Calculated properties

## α-cristobalite SiO2(101) with 4.9 single silanols per nm², etch step (*CH2)(*O)2SiF + HF(g) + HF(g) → (*CH2)(*O)SiF2 + *OH + HF(g) (HF breaking the Si-O back bond, with a second HF as the proton's relay; CH2 in place of one of the site's O neighbours), 1.63 nm² cell
r²SCAN+rVV10 results
lower limit of the transition-state imaginary vibrational frequency: 229 cm^-1